Calculations on a surface O atom (bonded to 2 Zr; accepting an H bond from N; 0.4 Å below the adsorbate-free surface's top heavy atom) beside reacted Ta(NMe2)5 (turned into C10H31N5Ta (with H from the slab, on O)) on OH-terminated m-ZrO2(-111) (4.5 bridging OH nm⁻²) (surface concentration Γ = 0.75 nm⁻²) with PBEsol ΔSCF on r2SCAN+rVV10 geometries (remark: its lab check passed, but had no case like this; other products may be lower) yield an O 1s core-level binding energy (CLBE, from the surface's pre-adsorption vacuum level, aligned to one measured peak) of 533.84 eV and an O 1s core-level shift with respect to the substrate line of -0.99 eV.

Calculations on a surface O atom (bonded to Si, and to Mo of the adsorbate; 0.4 Å below the adsorbate-free surface's top heavy atom) beside the adsorbed product of the step O-Mo(NMe2)3* + H2O → O-Mo(NMe2)2(OH)* + HNMe2 (earlier: Mo(NMe2)4 binds at O-H and loses NMe2 as HNMe2) on α-cristobalite SiO2 (101) with silanol number αOH = 4.9 nm⁻² (single silanols) (surface concentration Γ = 0.61 nm⁻²) with r2SCAN ΔSCF on r2SCAN+rVV10 geometries (remark: its lab check passed, but had no case like this; not fully relaxed in its magnetic state; the product may have lower forms) yield an O 1s core-level binding energy (CLBE, from the surface's pre-adsorption vacuum level, aligned to one measured peak) of 536.63 eV, an O 1s core-level shift with respect to the substrate line of -1.35 eV, an O 1s XPS shift due to initial-state effects, measured from the substrate's own peak of -0.43 eV and a final-state contribution to the O 1s core-level shift relative to the substrate peak of -0.92 eV.

With r2SCAN ΔSCF on r2SCAN+rVV10 geometries, we obtain for an O atom (bonded to H and C; donating an H bond to O) of intact adsorbed acetylacetone (enol) on clean β-Ga2O3(010) surface (surface concentration Γ = 0.73 nm⁻²) (remark: its lab check passed, but had no case like this; the surface is metastable, as it has a lower form; at best metastable, as a reacted form is lower; a bond of the surface opens) an O 1s core-level binding energy (CLBE, from the surface's pre-adsorption vacuum level, aligned to one measured peak) of 537.37 eV, an O 1s core-level shift with respect to the substrate line of 1.03 eV, an O 1s XPS shift due to initial-state effects, measured from the substrate's own peak of -0.32 eV and a final-state contribution to the O 1s core-level shift relative to the substrate peak of 1.35 eV.

With HSE06 ΔSCF on r2SCAN+rVV10 geometries, we obtain for an O atom (bonded to C, and to Al of the surface) of intact adsorbed COS on bare alpha-Al2O3 (0001) (surface concentration Γ = 0.73 nm⁻²) (remark: its lab check passed, but had no case like this) an O 1s core-level binding energy (CLBE, from the surface's pre-adsorption vacuum level, aligned to one measured peak) of 537.90 eV and an O 1s core-level shift with respect to the substrate line of 2.66 eV.

Calculations on a surface O atom (bonded to 2 Cu, and to C of the adsorbate; 0.1 Å above the adsorbate-free surface's top heavy atom) beside intact adsorbed Mo(CO)6 on pristine Cu2O (111) facet (surface concentration Γ = 0.81 nm⁻²) with r2SCAN ΔSCF on r2SCAN+rVV10 geometries (remark: its lab check passed, but had no case like this; another termination may be more stable; the surface is metastable, as it has a lower form; partly dissociated, with a bond stretched by over 18%; includes a rearrangement of the slab; a bond of the surface opens; less sure, as electrons probably drifted into a level that the hole pulls down) yield an O 1s core-level binding energy (CLBE, from the surface's pre-adsorption vacuum level, aligned to one measured peak) of 536.92 eV, an O 1s core-level shift with respect to the substrate line of 1.19 eV and a final-state contribution to the O 1s core-level shift relative to the substrate peak of 0.70 eV.

With r2SCAN ΔSCF, we obtain for an added O atom (bonded to 1 Ta at 2.02 Å and 2 Hf at 2.12 Å; 1.9 Å into the amorphous HfO2 from the electrode's outer plane) at interstitial O (1.9 Å into the amorphous HfO2 from the electrode's outer plane) in a stack of amorphous HfO2 between TaN(001) electrodes with 4.8 more O per nm² (remark: atoms' shifts narrowly missed their lab check; one small model of the interface; the stack has a lower, rebuilt form; includes a wider rearrangement of the stack; the oxide's binding energies are probably too high) an O 1s core-electron binding energy (CEBE) from the Fermi level, with one-line calibration to experiment of 530.04 eV.

Calculations on an O atom (bonded to H and C, and to Pd of the surface) of intact adsorbed EtOH on clean Pd(111) surface (surface concentration Γ = 0.95 nm⁻²) with r2SCAN ΔSCF on r2SCAN+rVV10 geometries yield an O 1s core-level binding energy (CLBE, Fermi-level reference, aligned to one measured peak) of 532.34 eV.

With PBEsol ΔSCF on r2SCAN+rVV10 geometries, we obtain for a surface O atom (bonded to 4 Mg, and to Al of the adsorbate; 0.3 Å above the adsorbate-free surface's top heavy atom) beside the adsorbed product of the step AlMe3 → AlMe2* + Me* on pristine MgO (100) facet (surface concentration Γ = 0.71 nm⁻²) (remark: its lab check passed, but had no case like this; the product may have lower forms) an O 1s core-level binding energy (CLBE, from the surface's pre-adsorption vacuum level, aligned to one measured peak) of 534.59 eV and an O 1s core-level shift with respect to the substrate line of 0.55 eV.